First-principles data

EuNb<sub>2</sub>O<sub>6</sub> (europium niobium oxide) [Pnma, #62] / r²SCAN / volume: 12.9 Å³/atom
RhPt<sub>4</sub>B<sub>3</sub> (rhodium platinum boride) [Cc, #9] / r²SCAN / volume: 12.4 Å³/atom